First-principles data

DFT (PBEsol) gives a neutral Sb vacancy (4-fold site) in Sr2Rh4PdSb3 in P-4m2 (30-atom cell) a DOS within ~0.4 eV of E_F of 0.648 states/eV per atom. OFR2 gives a chromium substitutional on gold in beta-AuTi3 in Pm-3n (1 in every 8 substituted) a DOS within ~0.4 eV of E_F of 1.233 states/eV per atom. rev-vdW-DF2 predicts that a lutetium substitutional on scandium in rock salt ScSe (1 in every 16 substituted) has a DOS within ~0.4 eV of E_F of 0.644 states/eV per atom. DFT (PBEsol) predicts that Ca2Pd4Sb3Zn in P-4m2 has a DOS within ~0.4 eV of E_F of 0.434 states/eV per atom.